{"compound": "CsRbKP", "space_group": "F-43m", "method": "PBEsol", "calculated electronic band gap [eV]": 1.08}
{"compound": "Fe₂Ni₂Tl intermetallic", "space_group": "R3̄m", "method": "HSE12s", "calculated electronic band gap [eV]": 0.00}
{"compound": "sodium zinc gallium oxide (NaZn₂GaO₄)", "space_group": "I4̄2m", "method": "MACE-MPA-0 (machine-learned potential)", "bulk modulus B [GPa]": 102}
{"compound": "CuSbS", "space_group": "Pmn21", "method": "r2SCAN", "bulk modulus B [GPa]": 78}
{"compound": "mercury tin chloride (HgSnCl₆)", "space_group": "R3̄", "method": "SevenNet-l3i5 (machine-learned potential)", "c44 [GPa]": 5.12, "isotropic Poisson ratio (VRH)": 0.372, "longitudinal acoustic velocity (polycrystalline average) [km/s]": 2.692, "transverse wave speed cT in a polycrystalline solid [km/s]": 1.216, "ΘD (elastic) [K]": 136.9}
{"compound": "ordered BeCdZn₀.₅Hg₀.₅S₃", "space_group": "Cm", "system": "+0.75% shear strain between [100] and [010]", "method": "r2SCAN", "E_strain [meV atom⁻¹]": 0.062, "shear stress σs [GPa]": 0.128}
{"compound": "titanium iridium rhodium antimonide (Ti₄Ir₃RhSb₄)", "space_group": "P4̄3m", "method": "PBEsol", "bulk modulus B [GPa]": 169}
{"compound": "cesium lithium tin chloride (CsLiSnCl₆)", "space_group": "P312", "method": "PBEsol", "formation energy from the elements [eV/atom]": -1.49}
{"compound": "ordered In₀.₅Ga₀.₅Sb₀.₅As₀.₅", "space_group": "P4/nmm", "method": "PET-MAD-S 1.6 (machine-learned potential)", "remark": "without LO-TO splitting", "highest-frequency Γ mode without LO–TO splitting [cm^-1]": 167}
{"compound": "Sc6Cu4AlIn", "space_group": "I4/mmm", "method": "HSE06", "ΘD (elastic) [K]": 389.3}
{"compound": "Hf₂ZrSe₄S₂", "space_group": "Cm", "method": "PBEsol", "remark": "doubtful", "ε∞ (isotropic average)": 13.77, "n_avg (long-wavelength limit, mean over directions)": 3.710}
{"compound": "Al6PAs5", "space_group": "P3m1", "method": "PET-MAD-S 1.6+D3(BJ) (machine-learned potential)", "Hill-averaged shear modulus GH [GPa]": 41.36, "Young's modulus (Voigt–Reuss–Hill average) [GPa]": 104.4, "c11 [GPa]": 134.8, "c12 [GPa]": 50.15, "c13 [GPa]": 33.06, "c33 [GPa]": 156.3}
{"compound": "In2Sc3P3N2", "space_group": "C2/m", "method": "r2SCAN+D3(BJ)", "density of electronic states g(E) within roughly 0.4 eV on either side of the Fermi level [states/eV per atom]": 0.140}
{"compound": "barium tin nitride (BaSnN₂)", "space_group": "I4̄2d", "method": "r2SCAN", "calculated minimum vertical band gap [eV]": 1.941}
{"compound": "3R-MoS2", "space_group": "R3m", "system": "+3% uniaxial strain along [0001], other dimensions held", "method": "TASK", "calculated minimum vertical band gap [eV]": 1.911}
{"compound": "Cu₂Ni₃Sn₂ intermetallic", "space_group": "R3̄m", "system": "on the lattice of Au2Ni3Sn2", "method": "r2SCAN", "average nearest-neighbor distance ⟨dNN⟩ [Å]": 2.565, "⟨dNN⟩ (Cu site, 11-fold coordination) [Å]": 2.803}